the aqueous half-reaction [Sn(C2O4)(OH)2(H2O)2] + 2 e⁻ ⇌ [Sn(C2O4)(OH)2]²⁻ + 2 H2O (ligand, in any protonation state: oxalate) was studied in DLPNO-CCSD(T)/CBS//B3LYP-D4 plus ωB97M-V/SMD solvation with no outer waters and a literature proton hydration energy (remark: the same calculation in ωB97M-V/SMD missed its lab check; the method's mean absolute error on like measurements is 0.29 V), where its standard reduction potential vs SHE equals -0.22 V.
Within HSE06, a vacant Zn site complexed with an Al-on-Ga substitution in InGaZnO₄ (IGZO) [P2/m] (Ga and Zn ordered in rows, charge -1, spin 1/2, about C1 symmetry, nucleus: Ga with 5 O at 1.87 to 2.15 Å, 1.9 Å from the atom with the most spin) (remark: this charge is never the stable one; the isotropic part lacks core polarization) is found to have a principal ⁶⁹Ga hyperfine value (smallest in size) of -94.7 MHz, a principal ⁶⁹Ga hyperfine value (middle in size) of -96.6 MHz and a principal ⁶⁹Ga hyperfine value (largest in size) of -98.9 MHz.
CH3C(C)C adsorbed on Rh(111) was studied in rev-vdW-DF2 (remark: this method missed its lab check), where its formation energy (against CH4(g) and H2(g)) equals 4.14 eV.
A vacancy of Si next to interstitial H in α-quartz SiO2 [P3221] (charge -1, C1 symmetry) was studied in RPBE at r2SCAN's lattice (remark: may depend on the cell's size and k-points), where its bond length H-O (at the defect) equals 1.069 Å, its distance H···O (to the nearest acceptor that the defect's H faces) equals 1.431 Å and its bond length O-O (at the defect) equals 1.507 Å.
wurtzite AlN alloyed with Mg and Zr at 8.33% and 8.33% of the cation sites, respectively ((0001) thin film under 0% biaxial strain, one quasirandom Al₄₀Mg₄Zr₄N₄₈ supercell, monodomain state) was studied in LDA (remark: the same calculation in r2SCAN+rVV10 missed its lab check), where its piezoelectric constant d33,f of a clamped film (along its normal) equals 7.28 pm/V.
Within r2SCAN molecular dynamics, a lattice Si atom given an initial recoil energy in Si (silicon) [Fd-3m] (single 20.6 eV recoil along [1 0.28 0.54] in a 144-atom cell at 0 K, 4-fold Si coordination, launched 26° from the vector to a bonded neighbour, initial line of flight passing 1.0 Å from the Si atom 2.1 Å ahead) is found to have a distance of the struck atom from its site (at 3.82 fs) of 0.45 Å, a distance of the struck atom from its site (at 4.8 fs) of 0.56 Å, a distance of the struck atom from its site (at 8.02 fs) of 0.89 Å, a distance of the struck atom from its site (at 12.01 fs) of 1.20 Å, a distance of the struck atom from its site (at 16.74 fs) of 1.48 Å and a distance of the struck atom from its site (at 24.54 fs) of 1.91 Å.
Within r2SCAN, TaN [Fm-3m] (in shear on (111) along [11-2], other stresses relaxed) (remark: this method missed its lab check; in r2SCAN the structure is unstable, or nearly so, even before it's strained; earlier instabilities weren't tested) is found to have an ideal shear strength (first peak of the true stress) of 8.10 GPa and a ratio of the ideal strength to the shear modulus of 0.077.
Within HISS + transition-state theory with r2SCAN prefactors, H_O (one H on an O site) in amorphous In-Sn-Zn oxide with In:Sn:Zn = 3:1:2 (averaged across sites) (remark: a learned potential made the glass; not checked against measurements; in r2SCAN it would probably ionise first at some sites) is found to have a log10 of the lowest-barrier hop's rate per second (charge +1, H moves among the metals, at 100 °C) of -8.5, a log10 of the lowest-barrier hop's rate per second (charge +1, H moves among the metals, at 250 °C) of -2.3 and a log10 of the lowest-barrier hop's rate per second (charge +1, H moves among the metals, at 400 °C) of 1.1.
gaseous CuI (name: copper monoiodide) was studied in PBE0-D3(BJ)//ωB97X-D3(BJ) (remark: not checked against measurements), where its adiabatic electron affinity equals 1.43 eV.
Within r2SCAN+rVV10 on rescaled rev-vdW-DF2 geometries, Sb in place of one Si atom 0.6 Å below the Si-terminated C54-TiSi2(111) surface (axes a < b < c, Sb relaxes off the site) (remark: the same calculation in rev-vdW-DF2 missed its lab check on pure metals; the clean surface is partly reconstructed) is found to have a substitution energy (Sb taken from gaseous SbH3 minus 3/2 H2, Si returned to solid Si) of -1.69 eV and a segregation energy (from the like site 4.4 Å deep, negative if this site is favored) of -1.53 eV.
Within ωB97X-D3(BJ), gaseous GaF2Cl⁺ (doublet, cation of: chlorodifluorogallium) is found to have a Ga-F distance (center to ligand) of 1.689 Å, a Ga-Cl distance of 2.370 Å, a Cl-Ga-F angle of 103 degrees and a F-Ga-F angle of 154 degrees.
the aqueous reaction of water with the SiGe model cluster SiH(GeH₃)₂-GeH₃ that breaks the Si–Ge bond (+3 explicit H2O, pure H2O, associative) was studied in LC-ωPBE-D3(BJ)/SMD//B3LYP-D4 (remark: this method missed its lab check), where its Gibbs energy of the reactant complex relative to the separated reactants (25 °C) equals 19.0 kJ/mol, its Gibbs energy of the first intermediate relative to the separated reactants (adduct, 25 °C) equals 126.2 kJ/mol, its Gibbs energy of the second intermediate relative to the separated reactants (with the bond broken and a new group on the center, 25 °C) equals 120.8 kJ/mol, its Gibbs energy of the third transition state relative to the separated reactants (2 H transfers, 25 °C) equals 120.8 kJ/mol and its Gibbs energy of the product complex relative to the separated reactants (25 °C) equals -19.3 kJ/mol.
FE ZrO₂(111) (Pca2_1) between (111)-oriented molybdenum plates with no voltage across them (6 cation layers thick, bcc Mo strained to match the film, single domain with abrupt interfaces, polarization relative to cubic fluorite) was studied in LDA on r2SCAN+rVV10 geometries (remark: the same calculation in r2SCAN+rVV10 missed its lab check; the electrode is strained by up to 6.8%; includes any change in the interface's bonding), where its change in the electron barrier on polarization switching (pointing away from the electrode minus toward it) equals -0.27 eV.
A C atom (in CH3Al; bonded to 3 H and Al) of reacted AlMe2Cl (split into CH3Al (on N), CH3 (on Si) and Cl (on Si)) on bare β-Si₃N₄ (10-10) surface (adsorbed at an areal density of 0.76/nm²) was studied in HSE06 ΔSCF on r2SCAN+rVV10 geometries (remark: not checked against measurements; other products may be lower), where its core-level C 1s binding-energy shift (relative to C bonded to 3 H and Al in gaseous AlMe2Cl) equals -0.32 eV.
polar Pca2₁ Hf₀.₅Zr₀.₅O₂ with cation-site fractions of 3.12% Al and 3.12% Ta (0 GPa, Hf₁₅Zr₁₅AlTaO₆₄ quasirandom supercell, single configuration) was studied in r2SCAN+rVV10 (remark: not checked against measurements), where its mean optical permittivity equals 4.88.
Within RPBE//r2SCAN+rVV10, the reaction Hf(NH2)3* + F* + NH3(g) → Hf(NH2)4* + HF(g) at a top Hf atom (originally bonded to already come out onto the surface, 6.3 Å from its site, and has 6 F) on m-HfO₂(-111) fluorinated to 18.3 F per nm² (after surface restructuring, in a cell of 1.31 nm²) (remark: not checked against measurements; the surface has many rebuilt forms, and lower ones may exist; the surface is metastable, as it has a lower form) is found to have a reaction energy of the ligand's uptake of 1.06 eV.
Within LDA on rescaled PBEsol geometries, the (110) surface of MoSi2 (C11b structure, unreconstructed) (remark: not checked against measurements) is found to have a surface energy of 2.50 J/m2.
the intermediate in the aqueous oxidation of the Si-H bond of Si(SiH3)3-H (a cluster model of silicon) by H2O2 with NH3 (3 further explicit waters, etchant at 1 mol/L, its parts already together, multistep oxidation; at this point: adduct) was studied in ωB97M-V/SMD//B3LYP-D4, where its Si-H Wiberg bond order (bond to the leaving group) equals 0.74, its intrinsic atomic orbital charge on the central Si equals 0.19 e, its intrinsic atomic orbital charge on the leaving H equals -0.26 e and its Si-O Wiberg bond order (new bond) equals 0.28.
Within PBE0-D3(BJ)//ωB97X-D3(BJ), the gas-phase dissociation SiMe3(OiPr) → SiMe2(OiPr) + CH3 (remark: not checked against measurements) is found to have a bond dissociation energy at 0 K of 3.82 eV.
Li on Ge's site in GeSi3 [P-4m2] (an ordered alloy, with the pure elements as reservoirs) was studied in HSE06 (remark: not checked against measurements), where its formation energy with Fermi level in mid gap equals 3.41 eV, its most stable charge with Fermi level in mid gap equals 0.00 e, its formation energy with Fermi level at valence band top (charge +1) equals 3.24 eV, its formation energy with Fermi level at valence band top (charge 0) equals 3.41 eV, its formation energy with Fermi level at valence band top (charge -1) equals 3.91 eV and its formation energy with Fermi level at valence band top (charge -2) equals 4.64 eV.
CH₃I adsorbed on Si-terminated t-WSi₂(112) was studied in rev-vdW-DF2, where its shortest bond from adsorbate I to surface Si equals 2.97 Å, its longest C-H bond length within the adsorbate equals 1.10 Å and its C-I bond length within the adsorbate equals 2.16 Å.
Within B2GP-PLYP-D3(BJ)//ωB97X-D3(BJ), gaseous LuMe (name: methyllutetium) (remark: not checked against measurements) is found to have a vertical ionization energy of 6.41 eV and an adiabatic ionization energy of 6.43 eV.
a Ge dangling bond (backed by two Si and one Ge) near the interface of SiO2 on relaxed Si0.5Ge0.5(001) (0.9 Å into the Si0.5Ge0.5 from interface 1, total charge 0, reaction: Ge• + HF → Ge-F + H) was studied in RPBE + transition-state theory with a kT/h prefactor (remark: one path at one site in one model; the released atom ends up bonded, not free; not checked against measurements), where its log10 of the zero-point-corrected forward rate per second (at 125 °C) equals 1.0 and its log10 of the zero-point-corrected forward rate per second (at 400 °C) equals 6.1.
An In atom (bonded to 6 O at 2.16 to 2.36 Å) in amorphous In₂O₃ (a-In₂O₃) (pristine, quenched model 4) was studied in r2SCAN with semicore states (remark: such values missed their lab check, which had only other elements; a learned potential made the glass), where its quadrupole coupling C_Q of ¹¹⁵In equals 212 MHz.